Computed values

RhMnAsO [Pmmn], +−+− spin arrangement
functional: HSE06
magnetic moment: 0.0 μ_B/atom

C16H4Br4N4 [P-1]
functional: r²SCAN+D3(BJ)
remark: doubtful
hole effective mass mh* harmonically averaged over directions: 0.995 m₀

Ga₅NiLu [P4/mmm], biaxial ε∥ = +3%, (001) plane
functional: HSE12s
volume per atom: 18 Å^3/atom

Mo₂TaSe₆ [Cm], biaxial ε∥ = -0.8%, (001) plane
functional: r²SCAN+D3(BJ)
volume per atom: 21 Å^3/atom